We ran hybrid DFT (HSE06) on complex of one oxygen vacancy and 2 hydrogen atoms near the a-Al₂O₃/a-SiO₂ interface (1.2 Å from interface 1 on the amorphous Al₂O₃ side) (remark: one site in one model; a nearby site is lower; a lower state of another sort isn't counted; this method missed its lab check) and found that its transition level above valence band of amorphous Al2O3 (+2/0) is 3.24 eV.